Simulation summary

crystal	symmetry	system	method	remark	result
layered hexagonal (held flat) AlN with La on 8.33% of the cation sites	-	clamped to the wurtzite phase's (0001) plane at -1% biaxial strain, one quasi-random Al44La4N48 cell	r²SCAN+rVV10	not checked against measurements	energy relative to the wurtzite film 504.3 meV per formula unit
reaction Ru(cyclo[CCHCHCHCHCH])(tmm)* → Ru(tmm)* + cyclo[CCHCHCHCHCH]* on Ru(0001)	-	tmm: trimethylenemethane	harmonic transition-state theory on optB88-vdW//rev-vdW-DF2	the same calculation in rev-vdW-DF2 missed its lab check on barriers	decadic logarithm of the forward rate coefficient in s⁻¹ at 200 °C 4.5; decadic logarithm of the forward rate coefficient in s⁻¹ at 300 °C 6.0; decadic logarithm of the forward rate coefficient in s⁻¹ at 400 °C 7.0; log10 of the backward rate constant in site⁻¹ s⁻¹ at 300 °C and unit coverages 10.8
amorphous phase of GeO2	-	reaction Ge-O + HF → Ge-F + H-O of one molecule with one Ge-O bond, at one 1.73 Å bond picked for a low transition state, with the attacked Ge bonded to 4 O, and the leaving O to 2 Ge at an angle of 130° to the bond	rev-vdW-DF2 on r²SCAN+rVV10 geometries	the same calculation in r2SCAN+rVV10 missed its lab check on reaction energies; a learned potential made the glass; other bonds change too; the attacked bond doesn't fully break	ΔrE relative to the infinitely separated molecule and glass, negative if exoergic -0.27 eV
Cl2(ads) on a-SiO2, Si-CH3 site density 4.1 /nm²	-	coverage 0.69 per nm², intact	HSE06-D3//r²SCAN+rVV10	not checked against measurements; one small patch, and a learned potential made the glass; at best metastable, as a reacted form is lower in r2SCAN+rVV10	electronic adsorption energy ΔE_ads, exothermic negative -0.40 eV
vacancy-compensated Sc-doped Pca2₁ HfO2, Sc on 12.5% of cation sites and vacancies on 3.12% of O sites	-	(111) film at +2% biaxial strain, one quasi-random Hf28Sc4O62 cell	PBEsol	not checked against measurements	orientationally averaged static dielectric constant, clamped cell 24.7; ε⊥ (static, normal to the film plane, fixed strain) 23.3; mean electronic dielectric constant 5.05; κ along the long axis a (static, fixed strain) 21.7; static dielectric constant along b at fixed strain 25.4; low-frequency dielectric constant along [001], the polar axis, at constant strain 27.1
InGaZnO4 (amorphous)	-	O atom (neighbours In at 2.13 Å (which has 5 O), Ga at 2.17 Å (5 O), In at 2.21 Å (5 O), In at 2.25 Å (6 O); 2.35 Å from the defect) at an O vacancy (charge +2; the missing O was bonded to 3 In and 1 Zn; nearest metals In at 2.2 Å, In at 2.4 Å, Zn at 2.5 Å, In at 2.5 Å and Zn at 3.1 Å)	r²SCAN with half a core hole	such values missed their lab check; a learned potential made the glass	O K-edge XAS onset shift vs. the same atom in the defect-free structure -0.65 eV; O K-edge absorption centroid shift relative to the same atom without the defect -0.64 eV
gaseous CoCp(NH3)	-	name: ammine(cyclopentadienyl)cobalt	PBE0-D3(BJ)//ωB97X-D3(BJ)	not checked against measurements	vertical ionization energy 5.65 eV; adiabatic ionization potential 5.66 eV
SiCl3CH3(a) → CH3(a) + SiCl3(a) on the tungsten (110) surface	-	-	harmonic transition-state theory on rev-vdW-DF2	this method missed its lab check on barriers; the path may rise further; only an estimate, as no saddle converged; further bonds break past the saddle	decadic logarithm of the forward rate coefficient in s⁻¹ at 200 °C 11.3; decadic logarithm of the forward rate coefficient in s⁻¹ at 300 °C 11.5; decadic logarithm of the forward rate coefficient in s⁻¹ at 400 °C 11.6; log10 of the backward rate constant in site⁻¹ s⁻¹ at 300 °C and unit coverages -3.0; log₁₀ of the surface reaction probability per collision from the gas phase at 300 °C -0.1
ZrO2 in the tetragonal P42/nmc phase with 6.25% silicon substitution on the cation sublattice	-	clamped to the polar phase's (001) plane at -1% biaxial strain, in its own lowest orientation, one quasi-random Zr30Si2O64 cell	HSE06 on r²SCAN+rVV10 geometries	not checked against measurements; the tetragonal cell is distorted, and is tetragonal only on average	HOMO offset relative to the polar Pca2_1 film, with levels aligned at the anions -0.20 eV; CBM relative to the polar Pca21 film's CBM, anion-aligned 0.26 eV
orthorhombic hafnia (HfO2)	Pca21	tantalum dopant on a hafnium site, net spin 1 μB at charge 0 and 2 μB at charge -1	DD-r²SCAN	such values missed their lab check	reorganisation energy λ for q = 0, starting at the q = -1 equilibrium geometry 0.94 eV; mean number of phonons emitted (Huang–Rhys factor) on relaxing in charge state 0 from the charge -1 geometry 16; energy of the effective phonon mode at charge 0, 1D configuration coordinate for the 0/-1 transition 50 meV; reorganisation energy λ for q = -1, starting at the q = 0 equilibrium geometry 0.87 eV; mean number of phonons emitted (Huang–Rhys factor) on relaxing in charge state -1 from the charge 0 geometry 16; energy of the effective phonon mode at charge -1, 1D configuration coordinate for the 0/-1 transition 48 meV
clean TiN(100)	-	bis(ethylcyclopentadienyl)ruthenium adsorbed, 1.16 nm² cell	r²SCAN+rVV10	its electronic state is in doubt	shift in the slab cell's dipole moment caused by adsorption (positive end towards vacuum counted as positive) 0.23 e Å; adsorption-induced change in work function, ΔW -0.38 eV; vibrational zero-point term in the adsorption energy 0.00 eV; harmonic-limit adsorption entropy at 250 °C, 1 bar -191 J/(mol K)
gaseous TaEtCl2⁻	-	doublet, anion of: dichloro(ethyl)tantalum	ωB97M-V//ωB97X-D3(BJ)	a ground state's spin is unsure	electronic energy difference E(quartet) − E(doublet) 0.08 eV